With DFT-r2SCAN, we obtain for Sc3Fe2Zn (P4/mmm) a calculated bandgap energy of 0.00 eV.

With r2SCAN+rVV10, we obtain for CsAgBiCl6 (C2) a formation energy from the elements of -1.25 eV per atom.

Calculations on AgB2S4O16 (P-1) with DFT-r2SCAN yield a B_0 of 25 GPa.

With DFT-r2SCAN, we obtain for V6GeAs (Pm-3) a DOS(E_F) of 0.98 per eV per atom.